{"compound": "amorphous SiO2 surface with an OH density of 4.1 nm⁻²", "system": "bis(ethylbenzene)molybdenum adsorbed on a full inhibitor layer of bis(dimethylamino)dimethylsilane (bound by SiMe2(NMe2)2 + H* → SiC4H12N* + C2H7N; 2.1 per nm²), 1.45 nm² periodic slab, gas held at 10 Pa", "method": "transition-state theory on ωB97M-V//r²SCAN+rVV10", "remark": "not checked against measurements; one patch of a glass that a learned potential made; the slab has a lower form; with estimated vibrations", "log10 of the equilibrium fractional coverage by the intact molecule, ignoring reactions (250 °C)": -5.7}